Task: estimate the r2SCAN meta-GGA result for an O atom (bonded to 2 In and 1 Ga; 3.18 Å from the defect) at interstitial H (charge -1; as a hydroxyl; nearest metals Zn at 2.3 Å, In at 2.6 Å, In at 2.7 Å, In at 2.8 Å and Ga at 2.9 Å) in low-density a-InGaZnO4 (ρ = 4.75 g/cm³) (remark: such values missed their lab check; a learned potential made the glass; metals trap two of the electrons, and in HSE06 such forms are almost never as stable as charge +1; includes a lasting rearrangement of the glass).
Answer: ¹⁷O quadrupole coupling constant (C_Q) 5.48 MHz and EFG asymmetry parameter η 0.62